First-principles data

- Cu4AgAl5 (P4/mmm), -1.2% uniaxial strain along [110]: DFT (PBEsol) (remark: doubtful: the k-mesh, or the interpolation on it, may be too coarse) energy difference ΔE with respect to the unstrained lattice 1.004 meV atom⁻¹, uniaxial stress (+ tensile, − compressive) -1.526 GPa
- Ge2STe (R3m), +1.5% biaxial strain in the (0001) plane, other dimensions held: optB86b-vdW energy difference ΔE with respect to the unstrained lattice 4.117 meV atom⁻¹, direction-averaged in-plane stress σip (positive for tension) 1.831 GPa
- Sn2Si5C (I-4), +3.6% biaxial strain in the (001) plane, other dimensions held: MACE-MPA-0 (machine-learned potential) energy difference ΔE with respect to the unstrained lattice 18.43 meV atom⁻¹, direction-averaged in-plane stress σip (positive for tension) 3.895 GPa
- alpha-chromium, +0.5% biaxial strain in the (001) plane: MEAM (force field) energy difference ΔE with respect to the unstrained lattice 0.710 meV atom⁻¹, direction-averaged in-plane stress σip (positive for tension) 1.894 GPa
- Al4Ni3Ag (P-4m2), +1.6% uniaxial strain along [001]: EAM (force field) energy difference ΔE with respect to the unstrained lattice 0.747 meV atom⁻¹, uniaxial stress (+ tensile, − compressive) 1.035 GPa
- ZrTiSe4 (P2/m), -1% uniaxial strain along [010]: HSE06+D3(BJ) energy difference ΔE with respect to the unstrained lattice 0.893 meV atom⁻¹, uniaxial stress (+ tensile, − compressive) -1.264 GPa
- C14H14N4O6 (P-1), -2.4% uniaxial strain along [010]: r2SCAN+D3(BJ) energy difference ΔE with respect to the unstrained lattice 0.276 meV atom⁻¹, uniaxial stress (+ tensile, − compressive) -0.393 GPa
- rocksalt gallium nitride, -0.75% biaxial strain in the (110) plane: DFT (PBEsol) energy difference ΔE with respect to the unstrained lattice 1.807 meV atom⁻¹, direction-averaged in-plane stress σip (positive for tension) -4.143 GPa
- CrPt7 (I4/mmm), -1.5% uniaxial strain along [001]: SevenNet-l3i5 (machine-learned potential) energy difference ΔE with respect to the unstrained lattice 1.381 meV atom⁻¹, uniaxial stress (+ tensile, − compressive) -1.872 GPa
- HfZrSe10 (Amm2), -2.4% biaxial strain in the (001) plane: PET-OMat-S+D3(BJ) (machine-learned potential) energy difference ΔE with respect to the unstrained lattice 10.13 meV atom⁻¹, direction-averaged in-plane stress σip (positive for tension) -2.772 GPa
- Ba3Ag2Sb4 (C2/m), +3% shear strain between [001] and [010]: HISS+SOC energy difference ΔE with respect to the unstrained lattice 1.384 meV atom⁻¹, shear stress τ 0.441 GPa
- delta-gallium selenide, -2.4% uniaxial strain along [1-100]: PET-OMAD-S+D3(BJ) (machine-learned potential) energy difference ΔE with respect to the unstrained lattice 3.708 meV atom⁻¹, uniaxial stress (+ tensile, − compressive) -2.191 GPa